At the RPBE level, a 2-atom Sb cluster on Cu(111) (unreacted with the surface) (remark: the same calculation in r2SCAN+rVV10 missed its lab check) shows an energy of the heaped or upright form less the flat-lying form of 1.76 eV.

According to GGA-PBEsol, a 3-atom Cu cluster on Mo(110), with half a layer of O in threefold hollows (2×1) (unreacted with the surface) (remark: the same calculation in r2SCAN+rVV10 missed its lab check) has an energy of the heaped or upright form less the flat-lying form of 1.37 eV.

According to r²SCAN+rVV10, Mo_5 cluster on β-Si3N4(10-10) with 4.5 NH2 and 4.5 NH groups per nm² (unreacted adsorbed state) (remark: this method missed its lab check; the flat form isn't level) has an energy of the heaped or upright form less the flat-lying form of -2.19 eV.

At the r²SCAN+rVV10 level, Ru_3 cluster on the clean IrO2(110) surface (unreacted adsorbed state) (remark: this method missed its lab check; the thin slab distorts) shows an energy of the heaped or upright form less the flat-lying form of 1.12 eV.

At the GGA-PBEsol level, Al_5 cluster on the clean InP(110) surface (unreacted adsorbed state) (remark: the same calculation in r2SCAN+rVV10 missed its lab check; may include a change of the surface itself; rests on an intact structure that is metastable against reacting with the surface; the flat form isn't level) shows an energy of the heaped or upright form less the flat-lying form of 0.21 eV.

At the r²SCAN+rVV10 level, a 5-atom Pt cluster on bare Ta-terminated θ-TaN(0001) (unreacted adsorbed state) (remark: this method missed its lab check; the program warned about an electronic state; the slab's magnetism may be an artefact) shows an energy of the heaped or upright form less the flat-lying form of 2.74 eV.

According to rev-vdW-DF2, the Ru_3 cluster supported on bare rutile TiO2(110) (unreacted adsorbed state) (remark: the same calculation in r2SCAN+rVV10 missed its lab check; depends on the slab's thickness) has an energy of the heaped or upright form less the flat-lying form of 0.57 eV.

According to GGA-PBEsol, Ti_4 cluster on the clean ZrN(100) surface (unreacted adsorbed state) (remark: the same calculation in r2SCAN+rVV10 missed its lab check; its magnetic state differs between methods) has an energy of the heaped or upright form less the flat-lying form of 2.88 eV.

At the r²SCAN+rVV10 level, Mo6 cluster adsorbed on monolayer MoTe2 (unreacted adsorbed state) (remark: this method missed its lab check; rests on an intact structure that is metastable against reacting with the surface; the program warned about an electronic state) shows an energy of the heaped or upright form less the flat-lying form of -2.02 eV.

At the r²SCAN+rVV10 level, a cluster of 4 In atoms on Ru(0001) precovered with 0.25 ML of O at hcp sites in a (2×2) pattern (unreacted adsorbed state) (remark: this method missed its lab check; the slab's magnetism may be an artefact) shows an energy of the heaped or upright form less the flat-lying form of 0.62 eV.

At the r²SCAN+rVV10 level, Ni_2 adsorbed on F-covered α-cristobalite SiO2(101) (4.9 F/nm²) (unreacted adsorbed state) (remark: this method missed its lab check; rests on an intact structure that is metastable against reacting with the surface; the flat form isn't level) shows an energy of the heaped or upright form less the flat-lying form of 0.28 eV.

At the HSE06+D3(BJ)//r²SCAN+rVV10 level, Sn6 cluster adsorbed on monolayer WSe2 (unreacted adsorbed state) (remark: the same calculation in r2SCAN+rVV10 missed its lab check; the flat form isn't level) shows an energy of the heaped or upright form less the flat-lying form of -0.63 eV.

According to r²SCAN+rVV10, Ru2 adsorbed on single-layer 1T-PtSe2 (unreacted adsorbed state) (remark: this method missed its lab check; rests on an intact structure that is metastable against reacting with the surface; its magnetic state differs between methods) has an energy of the heaped or upright form less the flat-lying form of 0.53 eV.

At the r²SCAN+rVV10 level, Mg ad-cluster of 6 atoms on W(110) (unreacted adsorbed state) (remark: this method missed its lab check; a larger cell may hold a lower, longer shape) shows an energy of the heaped or upright form less the flat-lying form of 1.58 eV.

According to r²SCAN+rVV10, Pt6 cluster adsorbed on monolayer WS2 (unreacted adsorbed state) (remark: this method missed its lab check) has an energy of the heaped or upright form less the flat-lying form of -1.50 eV.

According to HSE06+D3(BJ)//r²SCAN+rVV10, Cu6 cluster on H-terminated Si(111) (one H per top Si atom) (unreacted adsorbed state) (remark: the same calculation in r2SCAN+rVV10 missed its lab check; a larger cell may hold a lower, longer shape; rests on an intact structure that is metastable against reacting with the surface) has an energy of the heaped or upright form less the flat-lying form of -0.11 eV.

According to GGA-PBEsol, Ni4 cluster adsorbed on graphene (unreacted adsorbed state) (remark: the same calculation in r2SCAN+rVV10 missed its lab check) has an energy of the heaped or upright form less the flat-lying form of -0.79 eV.

At the r²SCAN+rVV10 level, a 2-atom Ir cluster on monolayer MoS2 (unreacted with the surface) (remark: this method missed its lab check; rests on an intact structure that is metastable against reacting with the surface) shows an energy of the heaped or upright form less the flat-lying form of 0.68 eV.

According to HSE06+D3(BJ)//r²SCAN+rVV10, Ag_6 cluster on the clean GaAs(110) surface (unreacted adsorbed state) (remark: the same calculation in r2SCAN+rVV10 missed its lab check; a larger cell may hold a lower, longer shape; the flat form isn't level) has an energy of the heaped or upright form less the flat-lying form of 0.66 eV.

According to GGA-PBEsol, Ag_2 adsorbed on F-for-N substituted TiN(111) (the next N layer fully replaced by F) (unreacted adsorbed state) (remark: the same calculation in r2SCAN+rVV10 missed its lab check; an idealized termination) has an energy of the heaped or upright form less the flat-lying form of -0.05 eV.

According to rev-vdW-DF2, Cu_5/m-ZrO2(-111) (clean surface) (unreacted adsorbed state) (remark: the same calculation in r2SCAN+rVV10 missed its lab check) has an energy of the heaped or upright form less the flat-lying form of 0.42 eV.

According to rev-vdW-DF2, Al_5 cluster on the clean MgO(100) surface (unreacted adsorbed state) (remark: the same calculation in r2SCAN+rVV10 missed its lab check) has an energy of the heaped or upright form less the flat-lying form of -0.27 eV.

At the r²SCAN+rVV10 level, Co ad-cluster of 6 atoms on Rh(111) (unreacted adsorbed state) (remark: this method missed its lab check; the slab's magnetism may be an artefact) shows an energy of the heaped or upright form less the flat-lying form of 0.84 eV.

According to GGA-PBEsol, a 2-atom Au cluster on monolayer 1T-HfS2 (unreacted with the surface) (remark: the same calculation in r2SCAN+rVV10 missed its lab check) has an energy of the heaped or upright form less the flat-lying form of 0.02 eV.